| Formula | Space group | Case | Theory | Mean nearest-neighbor separation [Å] | Geometric slab thickness excluding atomic radii [Å] | Separation of the closest pair of atoms [Å] |
|---|---|---|---|---|---|---|
| ScCo2BSi | I4mm, No. 107 | (100) surface plane, 7.2 Å thick film | r2SCAN | 2.139 | 5.711 | 1.934 |